Crystal, Space group, Method, Result, measured
KMnCrCl6, P312, DFT-PBE, crystallographic density Dx 2.38 g/cm3; energy of cohesion 3.30 eV per atom, -
lithium digermanate (Li2Ge2O5), "Ccc2, orthorhombic", r2SCAN+rVV10, crystallographic density Dx 3.57 g/cm3; signed distance to the hull of all other phases (positive above) 60 meV atom⁻¹; energy of cohesion 4.88 eV per atom, -
Rh2O3(II)-type diiron trioxide, -, r2SCAN+U+rVV10, crystallographic density Dx 5.42 g/cm3; signed distance to the hull of all other phases (positive above) 54 meV atom⁻¹, "Fe2O3 (hematite, R-3c): density = 5.27 g/cm³ (initial density before shock)"
Be1 Cr1 N2, "R3m, rhombohedral", DFT (r2SCAN), crystallographic density Dx 4.88 g/cm3; signed distance to the hull of all other phases (positive above) 168 meV atom⁻¹; energy of cohesion 4.99 eV per atom, -
Co1 I4 Tl2, "P21/m, monoclinic", r2SCAN+U+rVV10, crystallographic density Dx 5.99 g/cm3; signed distance to the hull of all other phases (positive above) -1 meV atom⁻¹, -
Ba1 F6 Pd1 Sr1, "Aea2, orthorhombic", DFT (r2SCAN), crystallographic density Dx 4.88 g/cm3; signed distance to the hull of all other phases (positive above) 14 meV atom⁻¹; energy of cohesion 4.75 eV per atom, -
Na1 P2 S6 Sc1, "Fdd2, orthorhombic", DFT (r2SCAN), crystallographic density Dx 2.11 g/cm3; signed distance to the hull of all other phases (positive above) -48 meV atom⁻¹; energy of cohesion 3.98 eV per atom, -
bismuth manganese trioxide (BiMnO3), "P21/c, monoclinic", r2SCAN+U, crystallographic density Dx 8.51 g/cm3; signed distance to the hull of all other phases (positive above) 34 meV atom⁻¹, BiMnO3 (perovskite): density = 8.43 g/cm³ (from unit-cell volume)
In1 Mg1 Ni3 Se2, "R-3m, rhombohedral", DFT (r2SCAN), crystallographic density Dx 6.61 g/cm3; signed distance to the hull of all other phases (positive above) 160 meV atom⁻¹; energy of cohesion 3.76 eV per atom; density of states at the Fermi level 0.27 per eV per atom, -
RaF2, P4/nmm, DFT (r2SCAN), crystallographic density Dx 7.39 g/cm3; signed distance to the hull of all other phases (positive above) 52 meV atom⁻¹; energy of cohesion 5.07 eV per atom, "RaF2 (cubic, Fm-3m): density = 6.7 g/cm³ (298 K)"
Ge1 Sb1 Th1, "P4/nmm, tetragonal", DFT (r2SCAN), crystallographic density Dx 8.64 g/cm3; signed distance to the hull of all other phases (positive above) 167 meV atom⁻¹; energy of cohesion 4.77 eV per atom; density of states at the Fermi level 0.51 per eV per atom, -
C3 Cl6 Lu4 N6, "P1, triclinic", DFT-PBE, crystallographic density Dx 3.97 g/cm3; signed distance to the hull of all other phases (positive above) 6 meV atom⁻¹; energy of cohesion 5.64 eV per atom, -
Mn1 Ni1 P1, "P4/nmm, tetragonal", r2SCAN+rVV10, crystallographic density Dx 6.64 g/cm3; energy of cohesion 4.61 eV per atom; density of states at the Fermi level 0.445 per eV per atom, -
Cs1 Cu1 O2, "C2/c, monoclinic", r2SCAN+U, crystallographic density Dx 4.32 g/cm3, -
lead hexafluorozirconate (PbZrF6), "Cmcm, orthorhombic", DFT-PBE, crystallographic density Dx 3.28 g/cm3; signed distance to the hull of all other phases (positive above) 29 meV atom⁻¹; energy of cohesion 5.24 eV per atom, PbZrF6 (Cmme): density = 5.9 g/cm³
O6 Re1 V1, "Pc, monoclinic", r2SCAN+rVV10, crystallographic density Dx 5.84 g/cm3; signed distance to the hull of all other phases (positive above) 4 meV atom⁻¹; energy of cohesion 5.77 eV per atom, -